* AlPTe4 (space group I222): rev-vdW-DF2 density of states within about 0.2 eV of the Fermi level 0.395 states/eV per atom